Relaxed structures from a DFT study of a neutral Ga atom on Si's site in clean Si(001)-2×1, with its top layer of As

They can include metastable forms and reference structures, such as a clean host or a free molecule. Learned potentials proposed many of the starting structures, and made any amorphous part.

A slab (As16GaH32Si207, net moment 1 μB), relaxed in r2SCAN+rVV10 with the first 64 atoms held:
256
Lattice="15.3748 0 0 0 15.3748 0 0 0 32.5" pbc="T T F"
H 1.133 1.922 6
H 2.711 1.922 6
H 4.977 1.922 6
H 6.554 1.922 6
H 8.82 1.922 6
H 10.398 1.922 6
H 12.664 1.922 6
H 14.242 1.922 6
H 1.133 5.766 6
H 2.711 5.766 6
H 4.977 5.766 6
H 6.554 5.766 6
H 8.82 5.766 6
H 10.398 5.766 6
H 12.664 5.766 6
H 14.242 5.766 6
H 1.133 9.609 6
H 2.711 9.609 6
H 4.977 9.609 6
H 6.554 9.609 6
H 8.82 9.609 6
H 10.398 9.609 6
H 12.664 9.609 6
H 14.242 9.609 6
H 1.133 13.453 6
H 2.711 13.453 6
H 4.977 13.453 6
H 6.554 13.453 6
H 8.82 13.453 6
H 10.398 13.453 6
H 12.664 13.453 6
H 14.242 13.453 6
Si 0 1.922 6.968
Si 3.844 1.922 6.968
Si 7.687 1.922 6.968
Si 11.531 1.922 6.968
Si 0 5.766 6.968
Si 3.844 5.766 6.968
Si 7.687 5.766 6.968
Si 11.531 5.766 6.968
Si 0 9.609 6.968
Si 3.844 9.609 6.968
Si 7.687 9.609 6.968
Si 11.531 9.609 6.968
Si 0 13.453 6.968
Si 3.844 13.453 6.968
Si 7.687 13.453 6.968
Si 11.531 13.453 6.968
Si 0 0 8.327
Si 3.844 0 8.327
Si 7.687 0 8.327
Si 11.531 0 8.327
Si 0 3.844 8.327
Si 3.844 3.844 8.327
Si 7.687 3.844 8.327
Si 11.531 3.844 8.327
Si 0 7.687 8.327
Si 3.844 7.687 8.327
Si 7.687 7.687 8.327
Si 11.531 7.687 8.327
Si 0 11.531 8.327
Si 3.844 11.531 8.327
Si 7.687 11.531 8.327
Si 11.531 11.531 8.327
Si 1.922 0 9.681
Si 5.766 0 9.688
Si 9.609 0 9.68
Si 13.453 0 9.688
Si 1.922 3.844 9.68
Si 5.766 3.844 9.688
Si 9.609 3.844 9.68
Si 13.453 3.844 9.688
Si 1.922 7.687 9.68
Si 5.766 7.687 9.688
Si 9.609 7.687 9.68
Si 13.453 7.687 9.688
Si 1.922 11.531 9.681
Si 5.766 11.531 9.688
Si 9.609 11.531 9.68
Si 13.453 11.531 9.688
Si 1.922 1.922 11.035
Si 9.609 1.922 11.035
Si 1.922 5.765 11.035
Si 9.609 5.766 11.035
Si 1.922 9.609 11.035
Si 9.609 9.609 11.035
Si 1.922 13.453 11.036
Si 9.609 13.453 11.034
Si 13.452 13.453 11.05
Si 5.766 1.922 11.05
Si 13.453 1.922 11.051
Si 5.766 5.766 11.05
Si 13.452 5.766 11.051
Si 5.766 9.609 11.05
Si 13.453 9.609 11.051
Si 5.766 13.453 11.05
Si 0.009 1.923 12.401
Si 3.836 1.923 12.401
Si 7.697 1.923 12.401
Si 11.521 1.923 12.401
Si 0.009 5.765 12.401
Si 3.835 5.766 12.401
Si 7.697 5.765 12.402
Si 11.521 5.766 12.401
Si 0.009 9.608 12.402
Si 3.836 9.608 12.401
Si 7.697 9.608 12.402
Si 11.521 9.608 12.402
Si 0.008 13.453 12.4
Si 3.836 13.453 12.402
Si 7.697 13.453 12.401
Si 11.52 13.453 12.401
Si 0.014 0 13.758
Si 3.832 0.001 13.759
Si 7.702 0.001 13.76
Si 11.515 0.001 13.76
Si 0.014 3.845 13.761
Si 3.831 3.844 13.761
Si 7.702 3.844 13.762
Si 11.515 3.844 13.761
Si 0.014 7.686 13.761
Si 3.831 7.687 13.761
Si 7.702 7.687 13.762
Si 11.516 7.687 13.761
Si 0.015 11.531 13.759
Si 3.832 11.53 13.76
Si 7.702 11.531 13.76
Si 11.515 11.531 13.76
Si 1.923 -0.001 15.144
Si 5.768 0.002 15.09
Si 9.608 0.002 15.15
Si 13.451 0.002 15.087
Si 1.923 3.844 15.149
Si 5.766 3.845 15.092
Si 13.451 3.846 15.091
Si 1.923 7.686 15.149
Si 5.767 7.686 15.092
Si 13.451 7.685 15.091
Si 1.923 11.531 15.146
Si 5.768 11.529 15.091
Si 13.453 11.53 15.087
Si 9.609 3.845 15.152
Si 9.609 7.686 15.152
Si 9.608 11.529 15.15
Si 5.768 1.924 16.439
Si 13.45 1.924 16.436
Si 5.766 5.765 16.441
Si 13.451 5.765 16.441
Si 5.768 9.607 16.439
Si 13.453 9.609 16.434
Si 5.769 13.454 16.435
Si 13.458 13.454 16.43
Si 1.92 1.919 16.515
Si 9.606 1.924 16.524
Si 1.923 5.765 16.522
Si 9.607 5.766 16.526
Si 1.922 9.61 16.516
Si 9.608 9.607 16.524
Si 1.928 13.453 16.517
Si 9.61 13.454 16.519
Si 3.884 1.917 17.831
Si 7.642 1.929 17.846
Si 11.572 1.927 17.84
Si 15.33 1.921 17.832
Si 3.888 5.764 17.841
Si 7.642 5.765 17.846
Si 11.572 5.765 17.846
Si 15.331 5.765 17.837
Si 3.887 9.609 17.833
Si 7.643 9.602 17.845
Si 11.576 9.607 17.837
Si 15.331 9.609 17.832
Si 3.894 13.453 17.838
Si 7.644 13.455 17.836
Si 11.581 13.456 17.828
Si 15.336 13.454 17.829
Si 3.914 0 19.197
Si 7.626 0.002 19.197
Si 11.602 0 19.189
Si 3.901 3.833 19.191
Si 7.615 3.849 19.214
Si 11.588 3.847 19.21
Si 15.306 3.84 19.192
Si 3.907 7.691 19.195
Si 7.618 7.682 19.213
Si 11.595 7.689 19.204
Si 15.309 7.69 19.193
Si 3.914 11.529 19.194
Si 7.625 11.531 19.193
Si 11.607 11.534 19.184
Si 15.32 11.533 19.188
Si 15.319 15.373 19.189
Si 1.928 -0.001 20.421
Si 9.618 0.005 20.414
Si 1.915 3.838 20.417
Si 1.919 7.689 20.418
Si 9.607 7.683 20.441
Si 1.928 11.531 20.42
Si 9.619 11.542 20.406
Si 9.598 3.859 20.451
Si 5.772 0.003 20.687
Si 13.462 -0.001 20.672
Si 5.744 3.843 20.686
Si 13.455 3.843 20.685
Si 5.752 7.674 20.692
Si 13.457 7.685 20.685
Si 5.771 11.528 20.684
Si 13.464 11.536 20.671
Si 1.929 1.92 21.725
Si 9.622 1.919 21.729
Si 1.89 5.763 21.714
Si 1.931 9.609 21.723
Si 9.637 9.624 21.711
Si 1.931 13.452 21.724
Si 9.622 13.457 21.714
Si 9.646 5.78 21.764
Si 5.78 1.924 22.105
Si 13.467 1.914 22.085
Si 5.701 5.756 22.097
Si 13.462 5.764 22.099
Si 5.771 9.602 22.096
Si 13.476 9.618 22.08
Si 5.772 13.451 22.091
Si 13.466 13.454 22.084
Si 0.183 1.916 23.25
Si 11.378 1.909 23.245
Si 3.622 5.759 23.234
Si 0.187 9.613 23.25
Si 11.387 9.638 23.235
Si 7.886 9.666 23.243
Si 0.185 13.453 23.25
Si 7.878 13.452 23.239
Si 11.37 13.459 23.239
Si 3.673 1.921 23.254
Si 7.887 1.881 23.272
Ga 7.778 5.647 23.307
Si 0.169 5.763 23.253
Si 11.393 5.751 23.273
Si 3.672 9.608 23.255
Si 3.675 13.452 23.253
As 8.458 7.721 24.528
As 3.203 -0.001 24.68
As 8.422 3.729 24.716
As 0.637 3.839 24.678
As 3.187 3.845 24.674
As 10.951 3.811 24.691
As 0.64 7.689 24.675
As 3.189 7.679 24.671
As 10.949 7.72 24.663
As 0.651 11.533 24.679
As 3.203 11.531 24.68
As 10.911 11.545 24.672
As 8.358 11.557 24.675
As 8.347 15.339 24.678
As 0.651 15.372 24.679
As 10.904 15.366 24.677

A slab (As16GaH32Si207, net moment 1 μB), relaxed in r2SCAN+rVV10 with the first 64 atoms held:
256
Lattice="15.3748 0 0 0 15.3748 0 0 0 32.5" pbc="T T F"
H 1.133 1.922 6
H 2.711 1.922 6
H 4.977 1.922 6
H 6.554 1.922 6
H 8.82 1.922 6
H 10.398 1.922 6
H 12.664 1.922 6
H 14.242 1.922 6
H 1.133 5.766 6
H 2.711 5.766 6
H 4.977 5.766 6
H 6.554 5.766 6
H 8.82 5.766 6
H 10.398 5.766 6
H 12.664 5.766 6
H 14.242 5.766 6
H 1.133 9.609 6
H 2.711 9.609 6
H 4.977 9.609 6
H 6.554 9.609 6
H 8.82 9.609 6
H 10.398 9.609 6
H 12.664 9.609 6
H 14.242 9.609 6
H 1.133 13.453 6
H 2.711 13.453 6
H 4.977 13.453 6
H 6.554 13.453 6
H 8.82 13.453 6
H 10.398 13.453 6
H 12.664 13.453 6
H 14.242 13.453 6
Si 0 1.922 6.968
Si 3.844 1.922 6.968
Si 7.687 1.922 6.968
Si 11.531 1.922 6.968
Si 0 5.766 6.968
Si 3.844 5.766 6.968
Si 7.687 5.766 6.968
Si 11.531 5.766 6.968
Si 0 9.609 6.968
Si 3.844 9.609 6.968
Si 7.687 9.609 6.968
Si 11.531 9.609 6.968
Si 0 13.453 6.968
Si 3.844 13.453 6.968
Si 7.687 13.453 6.968
Si 11.531 13.453 6.968
Si 0 0 8.327
Si 3.844 0 8.327
Si 7.687 0 8.327
Si 11.531 0 8.327
Si 0 3.844 8.327
Si 3.844 3.844 8.327
Si 7.687 3.844 8.327
Si 11.531 3.844 8.327
Si 0 7.687 8.327
Si 3.844 7.687 8.327
Si 7.687 7.687 8.327
Si 11.531 7.687 8.327
Si 0 11.531 8.327
Si 3.844 11.531 8.327
Si 7.687 11.531 8.327
Si 11.531 11.531 8.327
Si 1.922 0 9.681
Si 5.766 0 9.688
Si 9.609 0 9.68
Si 13.453 0 9.688
Si 1.922 3.844 9.68
Si 5.766 3.844 9.688
Si 9.609 3.844 9.68
Si 13.453 3.844 9.689
Si 1.922 7.687 9.68
Si 5.766 7.687 9.688
Si 9.609 7.687 9.68
Si 13.453 7.687 9.688
Si 1.922 11.531 9.68
Si 5.766 11.531 9.689
Si 9.609 11.531 9.68
Si 13.453 11.531 9.689
Si 1.922 1.922 11.035
Si 9.609 1.922 11.035
Si 1.922 5.765 11.035
Si 9.609 5.766 11.035
Si 1.922 9.608 11.035
Si 9.609 9.609 11.035
Si 1.922 13.453 11.036
Si 9.609 13.453 11.034
Si 13.452 13.453 11.05
Si 5.766 1.922 11.05
Si 13.453 1.922 11.051
Si 5.766 5.766 11.05
Si 13.452 5.766 11.051
Si 5.766 9.609 11.05
Si 13.453 9.609 11.051
Si 5.766 13.453 11.05
Si 0.009 1.923 12.402
Si 3.835 1.923 12.401
Si 7.697 1.923 12.402
Si 11.521 1.923 12.402
Si 0.009 5.766 12.401
Si 3.835 5.766 12.401
Si 7.697 5.766 12.402
Si 11.521 5.766 12.401
Si 0.009 9.608 12.401
Si 3.835 9.608 12.401
Si 7.697 9.608 12.402
Si 11.521 9.608 12.401
Si 0.008 13.453 12.4
Si 3.836 13.453 12.402
Si 7.697 13.453 12.401
Si 11.52 13.453 12.401
Si 0.015 0 13.758
Si 3.832 0.001 13.76
Si 7.702 0.001 13.76
Si 11.515 0.001 13.76
Si 0.014 3.845 13.761
Si 3.831 3.845 13.761
Si 7.702 3.844 13.762
Si 11.515 3.844 13.761
Si 0.014 7.686 13.761
Si 3.831 7.687 13.761
Si 7.702 7.687 13.762
Si 11.515 7.687 13.761
Si 0.014 11.53 13.758
Si 3.832 11.53 13.759
Si 7.702 11.53 13.76
Si 11.515 11.531 13.76
Si 1.923 0 15.146
Si 5.768 0.002 15.091
Si 13.452 0.001 15.086
Si 1.923 3.845 15.149
Si 5.767 3.845 15.091
Si 13.451 3.846 15.091
Si 1.923 7.687 15.149
Si 5.766 7.686 15.092
Si 13.451 7.685 15.09
Si 1.923 11.533 15.145
Si 5.768 11.529 15.09
Si 13.452 11.529 15.087
Si 9.609 0.002 15.151
Si 9.609 3.845 15.152
Si 9.609 7.686 15.152
Si 9.608 11.529 15.15
Si 5.768 1.924 16.438
Si 13.453 1.923 16.434
Si 5.766 5.766 16.441
Si 13.45 5.766 16.441
Si 5.768 9.608 16.438
Si 13.45 9.607 16.435
Si 5.769 13.452 16.434
Si 13.458 13.452 16.429
Si 1.922 1.921 16.516
Si 9.608 1.924 16.524
Si 1.923 5.766 16.522
Si 9.607 5.766 16.526
Si 1.92 9.612 16.515
Si 9.606 9.607 16.524
Si 1.928 13.453 16.517
Si 9.61 13.452 16.519
Si 3.887 1.922 17.833
Si 7.643 1.929 17.845
Si 11.576 1.924 17.837
Si 15.331 1.922 17.832
Si 3.889 5.767 17.841
Si 7.642 5.766 17.846
Si 11.572 5.766 17.846
Si 15.33 5.766 17.838
Si 3.885 9.614 17.831
Si 7.642 9.602 17.846
Si 11.573 9.604 17.84
Si 15.329 9.61 17.832
Si 3.895 13.453 17.838
Si 7.644 13.451 17.836
Si 11.581 13.45 17.828
Si 15.336 13.452 17.829
Si 3.914 0.002 19.194
Si 7.625 0 19.193
Si 3.907 3.839 19.194
Si 7.617 3.849 19.213
Si 11.595 3.843 19.204
Si 15.309 3.841 19.193
Si 3.902 7.698 19.191
Si 7.615 7.682 19.214
Si 11.589 7.685 19.209
Si 15.306 7.691 19.193
Si 3.915 11.531 19.197
Si 7.626 11.529 19.197
Si 11.603 11.531 19.188
Si 15.318 11.533 19.189
Si 11.607 15.372 19.184
Si 15.32 15.373 19.188
Si 1.928 0 20.42
Si 1.919 3.842 20.418
Si 9.606 3.849 20.442
Si 1.916 7.693 20.417
Si 9.599 7.673 20.45
Si 1.927 11.532 20.42
Si 9.618 11.527 20.413
Si 9.62 15.365 20.405
Si 5.771 0.003 20.685
Si 13.457 3.846 20.686
Si 5.752 3.857 20.693
Si 5.745 7.687 20.687
Si 13.455 7.688 20.686
Si 5.772 11.528 20.688
Si 13.463 11.533 20.672
Si 13.465 15.37 20.671
Si 1.931 1.922 21.723
Si 9.636 1.907 21.711
Si 1.89 5.768 21.714
Si 1.929 9.611 21.725
Si 9.622 9.612 21.728
Si 9.622 13.449 21.713
Si 1.931 13.454 21.724
Si 9.646 5.752 21.764
Si 5.772 1.929 22.097
Si 13.475 1.913 22.08
Si 5.702 5.774 22.098
Si 13.461 5.767 22.101
Si 5.779 9.607 22.105
Si 13.467 9.617 22.085
Si 5.773 13.455 22.092
Si 13.466 13.452 22.084
Si 0.187 1.918 23.249
Si 7.887 1.866 23.244
Si 11.386 1.893 23.236
Si 3.622 5.771 23.234
Si 0.183 9.615 23.249
Si 11.378 9.624 23.244
Si 11.369 13.447 23.239
Si 0.186 13.453 23.249
Si 7.878 13.454 23.239
Si 3.672 1.923 23.255
Si 0.169 5.769 23.253
Si 11.392 5.779 23.275
Ga 7.779 5.873 23.306
Si 3.673 9.61 23.253
Si 7.887 9.651 23.27
Si 3.675 13.453 23.253
As 8.455 3.806 24.538
As 0.651 -0.001 24.679
As 3.204 0 24.68
As 0.64 3.843 24.674
As 10.947 3.81 24.664
As 3.189 3.852 24.671
As 0.638 7.692 24.677
As 3.187 7.686 24.674
As 10.95 7.721 24.69
As 8.423 7.798 24.707
As 0.65 11.534 24.679
As 3.203 11.532 24.679
As 10.903 11.54 24.677
As 8.347 11.566 24.678
As 8.357 15.349 24.675
As 10.911 15.361 24.673

A slab (As16GaH32Si207, net moment 1 μB), relaxed in r2SCAN+rVV10 with the first 64 atoms held:
256
Lattice="15.3748 0 0 0 15.3748 0 0 0 32.5" pbc="T T F"
H 1.133 1.922 6
H 2.711 1.922 6
H 4.977 1.922 6
H 6.554 1.922 6
H 8.82 1.922 6
H 10.398 1.922 6
H 12.664 1.922 6
H 14.242 1.922 6
H 1.133 5.766 6
H 2.711 5.766 6
H 4.977 5.766 6
H 6.554 5.766 6
H 8.82 5.766 6
H 10.398 5.766 6
H 12.664 5.766 6
H 14.242 5.766 6
H 1.133 9.609 6
H 2.711 9.609 6
H 4.977 9.609 6
H 6.554 9.609 6
H 8.82 9.609 6
H 10.398 9.609 6
H 12.664 9.609 6
H 14.242 9.609 6
H 1.133 13.453 6
H 2.711 13.453 6
H 4.977 13.453 6
H 6.554 13.453 6
H 8.82 13.453 6
H 10.398 13.453 6
H 12.664 13.453 6
H 14.242 13.453 6
Si 0 1.922 6.968
Si 3.844 1.922 6.968
Si 7.687 1.922 6.968
Si 11.531 1.922 6.968
Si 0 5.766 6.968
Si 3.844 5.766 6.968
Si 7.687 5.766 6.968
Si 11.531 5.766 6.968
Si 0 9.609 6.968
Si 3.844 9.609 6.968
Si 7.687 9.609 6.968
Si 11.531 9.609 6.968
Si 0 13.453 6.968
Si 3.844 13.453 6.968
Si 7.687 13.453 6.968
Si 11.531 13.453 6.968
Si 0 0 8.327
Si 3.844 0 8.327
Si 7.687 0 8.327
Si 11.531 0 8.327
Si 0 3.844 8.327
Si 3.844 3.844 8.327
Si 7.687 3.844 8.327
Si 11.531 3.844 8.327
Si 0 7.687 8.327
Si 3.844 7.687 8.327
Si 7.687 7.687 8.327
Si 11.531 7.687 8.327
Si 0 11.531 8.327
Si 3.844 11.531 8.327
Si 7.687 11.531 8.327
Si 11.531 11.531 8.327
Si 1.922 0 9.681
Si 5.766 0 9.688
Si 9.609 0 9.68
Si 13.453 0 9.688
Si 1.922 3.844 9.68
Si 5.766 3.844 9.688
Si 9.609 3.844 9.68
Si 13.453 3.844 9.688
Si 1.922 7.687 9.68
Si 5.766 7.687 9.688
Si 9.609 7.687 9.68
Si 13.453 7.687 9.688
Si 1.922 11.531 9.681
Si 5.766 11.531 9.688
Si 9.609 11.531 9.68
Si 13.453 11.531 9.688
Si 1.922 1.922 11.035
Si 9.609 1.922 11.035
Si 1.922 5.765 11.035
Si 9.609 5.766 11.035
Si 1.922 9.608 11.035
Si 9.609 9.609 11.035
Si 1.922 13.453 11.036
Si 5.766 13.453 11.05
Si 9.609 13.453 11.034
Si 13.452 13.453 11.05
Si 5.766 1.922 11.05
Si 13.453 1.922 11.051
Si 5.766 5.766 11.05
Si 13.452 5.766 11.051
Si 5.766 9.609 11.05
Si 13.453 9.609 11.051
Si 0.009 1.923 12.402
Si 3.836 1.923 12.401
Si 7.697 1.923 12.402
Si 11.521 1.923 12.401
Si 0.009 5.765 12.401
Si 3.835 5.766 12.401
Si 7.697 5.766 12.402
Si 11.521 5.766 12.402
Si 0.009 9.608 12.401
Si 3.836 9.608 12.401
Si 7.697 9.608 12.402
Si 11.521 9.608 12.401
Si 0.007 13.453 12.4
Si 3.836 13.453 12.402
Si 7.697 13.453 12.401
Si 11.52 13.453 12.401
Si 0.014 0 13.759
Si 3.832 0.001 13.76
Si 7.702 0.001 13.76
Si 11.515 0.001 13.76
Si 0.014 3.845 13.762
Si 3.831 3.845 13.761
Si 7.702 3.844 13.762
Si 11.516 3.845 13.761
Si 0.014 7.686 13.762
Si 3.831 7.687 13.761
Si 7.702 7.687 13.761
Si 11.516 7.687 13.761
Si 0.014 11.53 13.758
Si 3.832 11.53 13.76
Si 7.702 11.53 13.76
Si 11.515 11.531 13.76
Si 1.923 -0.001 15.145
Si 5.768 0.002 15.09
Si 13.452 0.002 15.087
Si 1.923 3.845 15.149
Si 5.767 3.845 15.092
Si 13.451 3.846 15.091
Si 1.923 7.687 15.149
Si 5.767 7.686 15.092
Si 13.451 7.685 15.091
Si 1.923 11.532 15.145
Si 5.768 11.529 15.09
Si 13.452 11.529 15.087
Si 9.609 0.002 15.15
Si 9.609 3.845 15.152
Si 9.609 7.686 15.152
Si 9.608 11.529 15.15
Si 5.768 1.924 16.439
Si 13.452 1.923 16.435
Si 5.766 5.766 16.441
Si 13.451 5.766 16.442
Si 5.768 9.607 16.439
Si 13.451 9.608 16.435
Si 5.769 13.453 16.434
Si 13.458 13.453 16.43
Si 1.922 1.92 16.515
Si 9.607 1.924 16.524
Si 1.924 5.766 16.522
Si 9.607 5.766 16.526
Si 1.921 9.611 16.515
Si 9.607 9.607 16.524
Si 1.928 13.453 16.517
Si 9.61 13.453 16.519
Si 3.886 1.92 17.832
Si 7.643 1.93 17.846
Si 11.574 1.925 17.839
Si 15.331 1.921 17.832
Si 3.889 5.766 17.841
Si 7.642 5.766 17.846
Si 11.571 5.766 17.847
Si 15.331 5.766 17.838
Si 3.886 9.612 17.832
Si 7.643 9.602 17.845
Si 11.574 9.606 17.839
Si 15.331 9.61 17.832
Si 3.894 13.453 17.837
Si 7.644 13.453 17.836
Si 11.581 13.453 17.827
Si 15.337 13.453 17.829
Si 3.915 0.001 19.195
Si 7.626 0.001 19.195
Si 11.605 -0.001 19.186
Si 3.905 3.836 19.192
Si 7.616 3.85 19.213
Si 11.592 3.845 19.207
Si 15.308 3.84 19.192
Si 3.905 7.695 19.192
Si 7.616 7.681 19.213
Si 11.592 7.686 19.208
Si 15.308 7.691 19.193
Si 3.914 11.53 19.196
Si 7.626 11.53 19.195
Si 11.604 11.533 19.187
Si 15.319 11.533 19.188
Si 15.32 15.373 19.188
Si 1.929 0 20.42
Si 1.918 3.84 20.418
Si 9.602 3.853 20.447
Si 1.918 7.691 20.418
Si 9.602 7.678 20.447
Si 1.928 11.532 20.42
Si 9.618 11.534 20.41
Si 9.619 15.371 20.409
Si 5.772 0.003 20.685
Si 13.457 3.845 20.686
Si 5.748 3.851 20.689
Si 5.748 7.681 20.689
Si 13.457 7.687 20.686
Si 5.772 11.528 20.686
Si 13.464 11.535 20.671
Si 13.464 15.371 20.671
Si 1.93 1.921 21.724
Si 9.631 1.912 21.719
Si 1.891 5.766 21.714
Si 1.93 9.611 21.724
Si 9.63 9.618 21.72
Si 1.931 13.453 21.724
Si 9.623 13.453 21.714
Si 9.653 5.765 21.763
Si 5.777 1.927 22.1
Si 13.472 1.913 22.082
Si 5.704 5.766 22.097
Si 13.463 5.766 22.1
Si 5.777 9.605 22.101
Si 13.471 9.618 22.083
Si 5.773 13.453 22.091
Si 13.466 13.453 22.084
Si 0.186 1.917 23.249
Si 11.383 1.901 23.24
Si 3.624 5.766 23.233
Si 0.186 9.614 23.249
Si 11.382 9.63 23.24
Si 0.186 13.453 23.249
Si 7.879 13.454 23.239
Si 11.369 13.452 23.239
Si 3.673 1.922 23.254
Si 7.888 1.875 23.255
Si 0.171 5.766 23.253
Ga 7.78 5.771 23.309
Si 11.396 5.766 23.275
Si 3.673 9.61 23.253
Si 7.888 9.655 23.258
Si 3.675 13.452 23.252
As 8.438 3.772 24.621
As 8.437 7.763 24.63
As 3.204 -0.001 24.68
As 0.64 3.841 24.676
As 3.189 3.849 24.671
As 10.95 3.811 24.676
As 0.64 7.691 24.675
As 3.189 7.683 24.672
As 10.951 7.72 24.677
As 0.651 11.533 24.679
As 3.204 11.532 24.679
As 10.907 11.542 24.675
As 8.352 11.561 24.676
As 8.353 15.346 24.675
As 0.652 15.373 24.679
As 10.909 15.364 24.675
